Calculated properties

Within binary-encounter-Bethe (BEB) theory on Hartree-Fock orbitals with an ωB97M-V threshold, gaseous BO2 (name: boron dioxide) (remark: not checked against measurements) is found to have a total electron-impact ionization cross section at 15 eV of 0.0779 Å², a total electron-impact ionization cross section at 20 eV of 0.546 Å², a total electron-impact ionization cross section at 30 eV of 1.78 Å², a total electron-impact ionization cross section at 50 eV of 3.05 Å², a total electron-impact ionization cross section at 70 eV of 3.54 Å² and a total electron-impact ionization cross section at 100 eV of 3.72 Å².
Within RPBE ΔSCF on r²SCAN+rVV10 geometries, a C atom (bonded to 3 H and N; one of 4 alike) of intact adsorbed SiMe2(NMe2)2 on clean (110) surface of tungsten (coverage 0.88 per nm²) (remark: not checked against measurements; at best metastable, as a reacted form is lower) is found to have a core-level C 1s binding-energy shift (relative to C bonded to 3 H and N in gaseous SiMe2(NMe2)2, after adding the adsorbate-free surface's work function) of -0.42 eV.
HfCp(NMe2)3 adsorbed on Ru(0001), with a quarter layer of O in hcp hollows (2×2) (coverage 0.99 per nm², intact) was studied in vdW-DF2 (remark: not checked against measurements), where its adsorption energy (negative if bound) equals -1.01 eV.
Within RPBE ΔSCF on r²SCAN+rVV10 geometries, an F atom (in F3S, which has no bond to the surface; bonded to S; one of 3 alike) of reacted SF6 (split into F3S (with no bond to the surface) and 3 × F (on Cu)) on bare Cu(111) (coverage 1.14 per nm²) (remark: its lab check passed, but had no case like this; other products may be lower; a charge-transfer final state, so the main line may lie higher) is found to have a core-level F 1s binding energy (from the Fermi level, calibrated to one measured line) of 687.33 eV.
cation–anion codoped Pca2₁ ZrO2 (Nb on 6.25% of cation sites, N on 3.12% of anion sites) (stress-free, one quasi-random Zr30Nb2O62N2 cell) was studied in LDA (remark: not checked against measurements), where its Hill bulk modulus equals 224 GPa and its Hill shear modulus equals 110 GPa.
Within r²SCAN+rVV10, Cl-substituted, initially bare wurtzite ZnO(10-10) (4.5 O nm⁻² removed, 2 Cl added per O removed) (1.34 nm² cell) (remark: a rebuilt layer, which a real surface needn't reach) is found to have a highest occupied level of the slab (relative to vacuum) of -6.52 eV and a lowest unoccupied level of the slab (relative to vacuum) of -5.22 eV.
An O atom (bonded to 1 In and 2 Ga; 2.61 Å from the defect) at interstitial H (charge -1; as a hydroxyl; nearest metals Ga at 2.6 Å, Ga at 2.6 Å, In at 2.8 Å, Ga at 3.1 Å and Ga at 3.1 Å) in amorphous InGaO_x (In/Ga = 1/5) was studied in HSE06 on r²SCAN geometries (remark: such values missed their lab check; a learned potential made the glass; metals trap two of the electrons, and in HSE06 such forms are almost never as stable as charge +1), where its quadrupole coupling C_Q of ¹⁷O equals 5.96 MHz.
Within r²SCAN+rVV10, one NH3 molecule in amorphous sp² network of BN (at one cell's lowest site, centred 2.07 Å from the nearest atom of the undisturbed glass, closest contact N to B 1.62 Å, at rest) (remark: the glass is a bond-switching model; for the intact gas, which may also react with the glass) is found to have a harmonic wavenumber of the guest with the glass held still (highest mode) of 3410 cm-1, a harmonic wavenumber of the guest with the glass held still (2nd highest mode) of 3320 cm-1, a harmonic wavenumber of the guest with the glass held still (3rd highest mode) of 3240 cm-1, a harmonic wavenumber of the guest with the glass held still (4th highest mode) of 1640 cm-1, a harmonic wavenumber of the guest with the glass held still (5th highest mode) of 1580 cm-1 and a harmonic wavenumber of the guest with the glass held still (6th highest mode) of 1380 cm-1.
the reactant complex of the gas-phase abstraction Mo(PhEt)2 + OH → Mo(cyclo[C(CHCH3)CHCHCHCHCH])(PhEt) + H2O (doublet; PhEt: ethylbenzene) was studied in PBE0-D3(BJ)//ωB97X-D3(BJ) (remark: not checked against measurements), where its enthalpy at 298 K relative to the separated reactants equals -105.4 kJ/mol.
Er on Sn's site in rutile SnO2 (space group P42/mnm) (with the pure elements as reservoirs) was studied in HSE06 (remark: a lower state may be missing; the guest's 4f shell is frozen; not checked against measurements), where its formation energy with Fermi level in mid gap equals -2.78 eV, its most stable charge with Fermi level in mid gap equals -1 e, its formation energy with Fermi level at valence band top (charge +1) equals -1.96 eV, its formation energy with Fermi level at valence band top (charge 0) equals -1.85 eV and its formation energy with Fermi level at valence band top (charge -1) equals -1.35 eV.
Within r2SCAN, a Ga atom (bonded to 4 O; 3.54 Å from the defect) at an O vacancy holding two H (charge 0; as two H on metals; the missing O was bonded to 2 In, 1 Ga and 1 Zn; nearest metals In at 2.0 Å, Ga at 2.3 Å, In at 2.5 Å, Zn at 2.5 Å and Zn at 3.4 Å) in a-InGaZnO4 (low density, 4.75 g/cc) (remark: not checked against measurements; a learned potential made the glass; with the core hole its sign may differ) is found to have an initial-state Ga 1s binding-energy shift (relative to its element's mean in the defect-free film) of -0.11 eV and an initial-state Ga 1s binding-energy shift (relative to the same atom without the defect) of -0.30 eV.
Within PBEsol, a Si interstitial defect (Si_{i}) in monoclinic hafnia (space group P21/c, monoclinic) (in the lowest form on its migration path) (remark: not checked against measurements) is found to have a relaxation volume (charge +4, Fermi level at the valence band top) of 6.5 Å³ and a relaxation volume (charge +4, Fermi level at the conduction band bottom) of 12.4 Å³.